First-principles data

Task: estimate the DFT (LDA) result for the (110) facet of Ru₃CoNiAl₅ (space group P4mm) (film thickness 8.3 Å).
Answer: workfunction 5.0 eV